Computed values

| crystal | case | functional | theoretical band gap [eV] | expt. |
|---|---|---|---|---|
| beta-gallium(III) nitride(110) surface | 9.6 Å thin film | DFT-PBE | 1.47 | bulk GaN (zincblende, F-43m): band gap = 3.23 eV (direct, modulated photoreflectance) |